[DFT (PBE)] B₂MoNb [Amm2]: ΔE_f = -0.66 eV per atom
[r2SCAN0] Cs2CaMgF6 [P63/mmc]: ΔE_f = -3.70 eV per atom
[DFT (PBE)] ordered Sc₃Ga₀.₅Al₀.₅ [P6̄m2]: ΔE_f = -0.30 eV per atom
[r2SCAN meta-GGA] D019 Co₃Nb: ΔE_f = -0.02 eV per atom [lab value: Co3Nb (phase not stated): formation enthalpy -14.1 kcal/mol, or -0.153 eV/atom (298 K)]
[r2SCAN+U] Cl₆TcV [P312]: ΔE_f = -1.25 eV per atom
[r2SCAN+U] CuF₆Mn [P1̄]: ΔE_f = -2.27 eV per atom
[r2SCAN meta-GGA] KMoS₂ [P1̄], no spin: ΔE_f = -1.01 eV per atom
[r2SCAN+D4] Br₂Hg₉O₆ [P1]: ΔE_f = -0.37 eV per atom
[r2SCAN+D4] Br₂GaGeI₃ [P1̄]: ΔE_f = -0.57 eV per atom
[DFT (PBE)] Ce₂Ir₃Os [P6₃/mmc]: ΔE_f = -0.61 eV per atom
[HSEsol] pyrite-type MgTe₂ [Pa3̄]: ΔE_f = -0.72 eV per atom
[r2SCAN+rVV10] TlGdS2 [R-3m]: ΔE_f = -1.69 eV per atom
[r2SCAN+rVV10] KPt2Zn [R-3m]: ΔE_f = -0.27 eV per atom
[r2SCAN meta-GGA] Ir₄PdTa₃ [P4/mmm]: ΔE_f = -0.59 eV per atom
[r2SCAN+rVV10] Mn₂Sb₂Sr [I4/mmm]: ΔE_f = -0.65 eV per atom
[HSEsol] Be₄MgSe₄Te [P2₁]: ΔE_f = -0.91 eV per atom
[r2SCAN meta-GGA] PdO2 [Pnnm]: ΔE_f = -0.45 eV per atom
[r2SCAN meta-GGA] AlCu₃Pt₄ [Im3̄m]: ΔE_f = -0.45 eV per atom
[DFT (PBE)] CaNaO₃Sb [P6₃]: ΔE_f = -1.88 eV per atom
[DFT (PBE)] ZrIr3B4 [P63/m]: ΔE_f = -0.53 eV per atom
[r2SCAN meta-GGA] Pt₃Ru [Pm3̄m]: ΔE_f = 0.03 eV per atom
[r2SCAN meta-GGA] BCa₂GdO₅ [C2/m]: ΔE_f = -3.26 eV per atom
[r2SCAN+rVV10] ZnC2O4·2H2O [C2/c]: ΔE_f = -1.24 eV per atom
[r2SCAN meta-GGA] Li₇Rh [P6₃/mmc]: ΔE_f = 0.00 eV per atom